tetragonal ZrTi3Ru2 in P4/mmm, magnesium dopant on a titanium site (Mg_Ti) (13-fold site), 1 in 12 by HISS -> near-Fermi-level density of states (DOS, window half-width ≈ 0.4 eV) 0.464 states/eV per atom
tetragonal Ti4AuZn in P4/mmm, zirconium dopant on a titanium site (Zr_Ti) (next to 8 Ti and 4 Zn), 1 in 16 by HISS -> near-Fermi-level density of states (DOS, window half-width ≈ 0.4 eV) 0.416 states/eV per atom
cubic Ti4As3 in I-43d, neutral arsenic on the titanium site (As_Ti), 28-atom cell by LDA -> near-Fermi-level density of states (DOS, window half-width ≈ 0.4 eV) 0.753 states/eV per atom
tetragonal TiNbCo4Al2 in P-4m2, silver dopant on a titanium site (Ag_Ti), 1 in 4 by OFR2 -> near-Fermi-level density of states (DOS, window half-width ≈ 0.4 eV) 0.771 states/eV per atom
rhombohedral Co3Cu3Te8 in R-3m, neutral cobalt vacancy defect (Vac_Co), 28-atom cell by HSE06 -> near-Fermi-level density of states (DOS, window half-width ≈ 0.4 eV) 0.360 states/eV per atom
monoclinic Sc6BSe5 in C2/m by HSE06 -> near-Fermi-level density of states (DOS, window half-width ≈ 0.4 eV) 0.365 states/eV per atom
monoclinic Ce2Br5 in P2_1/m by PBEsol -> near-Fermi-level density of states (DOS, window half-width ≈ 0.4 eV) 1.873 states/eV per atom, maximum local spin moment 1.223 μB
orthorhombic Ti3NbGe8 in C222 by HSE06 -> near-Fermi-level density of states (DOS, window half-width ≈ 0.4 eV) 0.247 states/eV per atom
monoclinic In4N3As in Cm, germanium dopant on an indium site (Ge_In) (next to 4 N), 1 in 16 by r2SCAN -> near-Fermi-level density of states (DOS, window half-width ≈ 0.4 eV) 0.082 states/eV per atom
tetragonal Mg3Pt12Ag in P4/mmm, neutral magnesium on the platinum site (Mg_Pt) (site 3 of 5), 32-atom cell by optB88-vdW -> near-Fermi-level density of states (DOS, window half-width ≈ 0.4 eV) 0.739 states/eV per atom
rhombohedral Ba6Mg7 in R-3m by N12 -> near-Fermi-level density of states (DOS, window half-width ≈ 0.4 eV) 1.046 states/eV per atom
monoclinic CoAg2Cu in Cm by r2SCAN+rVV10 -> near-Fermi-level density of states (DOS, window half-width ≈ 0.4 eV) 0.482 states/eV per atom, spin polarization around the Fermi energy -43.28 %, maximum local spin moment 2.061 μB
monoclinic NbSn2Se5S in Cm by r2SCAN-L -> near-Fermi-level density of states (DOS, window half-width ≈ 0.4 eV) 0.291 states/eV per atom
orthorhombic TaW5Mo in Fmm2, vanadium dopant on a tungsten site (site 1 of 5), 5% V by vdW-DF2 -> near-Fermi-level density of states (DOS, window half-width ≈ 0.4 eV) 0.481 states/eV per atom
SrTiIr in P4/nmm, Mo substituting for Ti, 1 in 8 by r2SCAN -> near-Fermi-level density of states (DOS, window half-width ≈ 0.4 eV) 0.869 states/eV per atom
Mg2Ag5Cu in Pbam, Zn substituting for Mg, 1 in 8 by HSE06 -> near-Fermi-level density of states (DOS, window half-width ≈ 0.4 eV) 0.240 states/eV per atom